Calculated properties

We ran r²SCAN on Nb on Mg's site in MgZn7Se8 in F-43m (an ordered alloy) (remark: the spin is unsure) and found that its local magnetic moment on the Nb atom in charge state 0, within its PAW sphere is 1.88 μB.